First-principles data

near-interfacial V_Ge center in a HfO₂-on-Ge(001) stack, 4.7 Å into the Ge from interface 1, the upper (001) face of Ge against HfO2, at a site bonded to 4 Ge
functional: HISS
remark: one site in one model; the same calculation in HSE06 missed its lab check
thermodynamic transition level ε(+1/0) relative to the Ge valence band maximum: 0.02 eV

near-interfacial V_Ge center in a SiO₂-on-Ge(001) stack, 4.9 Å into the Ge from interface 1, at a site bonded to 4 Ge
functional: DFT-HSE06
remark: one site in one model; one charge is only metastable; a nearby site is lower; a lower state of another sort isn't counted; not converged with the cell's size; this method missed its lab check
thermodynamic transition level ε(-3/-4) relative to the Ge valence band maximum: 0.99 eV
trap level depth Ec − Et for the -3/-4 transition, relative to Ec of germanium: -0.33 eV
-3/-4 trap level above the valence band edge of amorphous SiO₂: 4.39 eV
trap level (-3/-4) below EC of a-SiO₂: 3.08 eV